DFT results

We ran r²SCAN on In5Nb12O32 in P2/m, No. 10 and found that its density is 4.82 g/cm³, its energy above competing phases is 56 meV/atom, its cohesive energy is 6.23 eV/atom and its states at Fermi level is 0.10 per eV per atom.
When Ba6Mg2Sb2Te5 in R-3m, No. 166 is calculated with HSE, the calculated least direct gap is 2.11 eV and the calculated band gap with spin-orbit coupling is 1.40 eV.
When Ba8As2Se5 in I4/mmm, No. 139 is calculated with r2SCAN+rVV10, the shear modulus is 19 GPa and the Young's modulus is 47 GPa.
We ran r²SCAN on Y2ScSi2 in Immm, No. 71 and found that its formation energy is -0.78 eV/atom.
We ran r²SCAN on BaSiO3 in Pnma, No. 62 and found that its formation energy is -3.15 eV/atom. In the lab, BaSiO3 (P212121) shows a formation enthalpy of -1623.6 kJ/mol (298 K).
We ran r²SCAN on BaCu4O4 (221) in P4/nbm, No. 125 and found that its work function is 4.42 eV.
When Cs2BaSiO4 (001) in C2/m, No. 12 is calculated with r²SCAN, the surface energy is 0.47 J/m2.
We ran r²SCAN on a neutral vacant bismuth site (Va(Bi)) in Bi2O2(SO4) in C2/c, No. 15 and found that its change of the net moment by a vacancy is 1 μB.
When Cs2RbLuH6 in Fm-3m, No. 225 (gap: HSE06, wavelength: 589, thickness: 500) is calculated with r2SCAN with independent particles and HSE06's gap, where absorption reaches 1 per μm, the photon energy at which absorption reaches 1 per μm is 3.96 eV.
When Ti4NiBi2 in I4/mcm, No. 140 is calculated with r²SCAN, the density is 8.16 g/cm³, the energy above competing phases is -45 meV/atom, the cohesive energy is 4.33 eV/atom and the states at Fermi level is 0.41 per eV per atom.
When Nd4SmTbTa2N8 (20-1) in C2, No. 5 is calculated with r²SCAN (remark: on the Nd2TbTaN3 side of (20−1), with the saddle 0.31 eV below the gas), the barrier to splitting gaseous NH3 in r2SCAN is 0.00 eV.
When a substitutional potassium impurity at the barium site (K(Ba)) in double perovskite Ba2InTaO6 is calculated with the study of a defect in HSE06 (with r2SCAN's lattice and size correction), the defect's donor level by HSE06, below the conduction-band bottom is 5.45 eV, the defect's acceptor level by HSE06, above the valence-band top is 0.46 eV and the defect's deepest level by HSE06, from the nearer band edge is 0.46 eV.
When Sc17Ti4Ta4C21 in P-1, No. 2 is calculated with r²SCAN (remark: the magnetic order is undecided), the net magnetic moment is 0.02 μB/atom.
When Li2Ti4N5 in P-3m1, No. 164 (face: (0 1 6)) is calculated with r²SCAN, the mean surface energy of the equilibrium shape is 0.61 J/m², the share of the equilibrium shape on its main form of face is 67 %, the flatness of the equilibrium shape is 4.51, the elongation of the equilibrium shape is 1, the sphericity of the equilibrium shape is 0.61 and the formation energy of a 5 nm particle is -1.548 eV per atom.
We ran GGA-PBEsol on Ti13Nb4O4N15 (0001) in P-3m1, No. 164 and found that its surface energy is 0.01 J/m2.
When LaY2IrN (011) in Cmcm, No. 63 is calculated with r²SCAN, the work function is 3.04 eV.
When Zr2Ti19Al39 (001) in Pmmm, No. 47 is calculated with r²SCAN, the surface energy is 1.70 J/m2.
We ran r²SCAN on LiDyO2 in P2_1/c, No. 14 and found that its formation energy is -3.18 eV/atom.
We ran r²SCAN on the (101) surface of Nb2VTe4 in C2/m and found that its work function is 4.65 eV.
When Nd3GdAl4O12 (121) in Pm, No. 6 is calculated with HSE06, as a correction to r2SCAN (remark: 4f levels left out), the electron affinity by HSE06 is 2.20 eV and the ionisation energy by HSE06 is 7.79 eV.
We ran r2SCAN+rVV10 on NaFe2(AsO4)(SO4)2 in P-1, No. 2 and found that its bulk modulus is 49 GPa.
We ran r²SCAN on CaY2O4 in Pnma, No. 62 and found that its calculated band gap is 4.26 eV.
When pyrochlore Gd2Zr2O7 is calculated with HSE, the calculated band gap is 4.59 eV.
We ran r²SCAN on MgHf3B8 in P6/mmm and found that its shear modulus is 223 GPa and its Young's modulus is 505 GPa.
When Ca2Hg3CdO6 in P6_3/mcm, No. 193 is calculated with r²SCAN, the density is 7.27 g/cm³, the energy above competing phases is 3 meV/atom and the cohesive energy is 3.53 eV/atom.
When InMo2O4 in P-6m2, No. 187 is calculated with r²SCAN, the net magnetic moment is 0.00 μB/atom.
We ran HSE on Sr4Sm4Ga3AlO16 in P4mm, No. 99 (remark: 4f levels left out) and found that its calculated band gap is 3.40 eV.
When the (100) surface of CsSi in C2/c is calculated with band alignment in G0W0 (on r2SCAN's bands), the ionisation energy by G0W0 is 2.94 eV and the electron affinity by G0W0 at the most stable face is 0.38 eV.
When hexagonal LaBr3 (10-10) is calculated with r2SCAN+rVV10, the ionization energy is 7.37 eV.
We ran r²SCAN on alpha-Zn2SiO4 and found that its calculated band gap is 3.49 eV. Experiment gives it a band gap of 5.4 eV (willemite).
We ran r²SCAN on MnCo2Sn3 (001) in Cmmm, No. 65 (remark: on the MnCo2Sn side of (001), O next to Mn, H to Co and Mn) and found that its barrier to splitting adsorbed H2O in r2SCAN is 0.83 eV, its barrier to splitting gaseous H2O in r2SCAN is 0.32 eV and its transition-state energy for splitting H2O in r2SCAN is 0.32 eV.
When BaSrMg2Ta2N6 in P2/c, No. 13 is calculated with HSE, the calculated band gap is 2.85 eV.